Simulation summary

RhPt3Zn4 in P4/mmm | DFT (PBEsol) | unit cell dimension a: 4.258 angstrom | unit-cell edge length c: 6.036 angstrom | crystallographic density Dx: 14.41 g/cm^3 | average distance from each atom to its closest neighbor: 2.602 angstrom